DFT results

At the r2SCAN+rVV10 level, Sr2Ga (space group C2/m) shows a C44 of 18.9 GPa, a C55 of 14.1 GPa, a C66 of 8.6 GPa, a C15 of 2.5 GPa, a C25 of -1.3 GPa and a C35 of -1.2 GPa.

According to r2SCAN+U, Ca2FeTaO6 (space group P21/m) has a C11 of 275 GPa, a C12 of 104 GPa, a C13 of 119 GPa, a C22 of 329 GPa, a C23 of 110 GPa and a C33 of 292 GPa.

According to r2SCAN meta-GGA, Fe2CrSe4 (space group P-1) has a C11 of 86.9 GPa, a C12 of 37.7 GPa, a C13 of 38.8 GPa, a C22 of 120 GPa, a C23 of 41.2 GPa and a C33 of 106 GPa.

According to r2SCAN meta-GGA, BaP10 (space group Cmc21) has a C11 of 155 GPa, a C12 of 9.0 GPa, a C13 of 8.0 GPa, a C22 of 40.9 GPa, a C23 of 9.0 GPa and a C33 of 57.4 GPa.

According to r2SCAN meta-GGA, MgTi4N5 (space group Immm) has a C11 of 536 GPa, a C12 of 133 GPa, a C13 of 135 GPa, a C22 of 565 GPa, a C23 of 131 GPa and a C33 of 520 GPa.

At the r2SCAN+rVV10 level, GeP2 (space group Pbam) shows a C44 of 10.8 GPa, a C55 of 40.8 GPa and a C66 of 15.8 GPa.

According to r2SCAN meta-GGA, HfTiSi2As2 (space group P4mm) has a C11 of 261 GPa, a C12 of 71.8 GPa, a C13 of 64.9 GPa, a C33 of 263 GPa, a C44 of 74.5 GPa and a C66 of 135 GPa.

At the r2SCAN meta-GGA level, La2Mg6Ag (space group C2/m) shows a C46 of 9.6 GPa.

At the r2SCAN meta-GGA level, BaYPd2 (space group P4/mmm) shows a C11 of 95.2 GPa, a C12 of 39.9 GPa, a C13 of 33.7 GPa, a C33 of 106 GPa, a C44 of 15.2 GPa and a C66 of 21.5 GPa.

At the r2SCAN meta-GGA level, Y4Pd3Al16 (space group P4/mmm) shows a C11 of 177 GPa, a C12 of 62.4 GPa, a C13 of 49.4 GPa, a C33 of 195 GPa, a C44 of 55.5 GPa and a C66 of 86.4 GPa.

According to r2SCAN meta-GGA, Ag3(NO3)2(SCN) (space group P-1) has a C45 of -1.1 GPa, a C46 of 0.9 GPa and a C56 of 1.2 GPa.

At the r2SCAN meta-GGA level, Fe2GeP (space group P21/c) shows a C46 of 6.3 GPa.

According to r2SCAN+rVV10, CrSnSe3 (space group P21/m) has a C11 of 118 GPa, a C12 of 29.2 GPa, a C13 of 19.0 GPa, a C22 of 112 GPa, a C23 of 16.6 GPa and a C33 of 41.3 GPa.

At the r2SCAN meta-GGA level, NbV3C2P2 (space group P3m1) shows a C11 of 395 GPa, a C12 of 120 GPa, a C13 of 167 GPa, a C33 of 418 GPa, a C44 of 209 GPa and a C14 of -8.4 GPa.

According to r2SCAN meta-GGA, Ti2CrPt2CuAl2 (space group P-4m2) has a C11 of 322 GPa, a C12 of 96.9 GPa, a C13 of 146 GPa, a C33 of 254 GPa, a C44 of 109 GPa and a C66 of 65.7 GPa.

According to r2SCAN meta-GGA, perovskite NaMgF3 (space group Pnma) has a C44 of 41.9 GPa, a C55 of 50.4 GPa and a C66 of 48.4 GPa.